Simulation summary

1. Y₃IrB₇ [Cmcm]: DFT (r2SCAN) NN B–B separation 1.76 Å, nearest-neighbour Ir–B distance 2.32 Å, nearest-neighbour Y–B distance 2.63 Å
2. C₃₀H₂₈Co₂N₆O₁₀ [P1̄]: r2SCAN+rVV10 nearest-neighbour H–O distance 0.98 Å, nearest-neighbour N–H distance 1.02 Å, nearest-neighbour H–C distance 1.08 Å, nearest-neighbour C–O distance 1.26 Å, nearest-neighbour N–C distance 1.33 Å, NN C–C separation 1.37 Å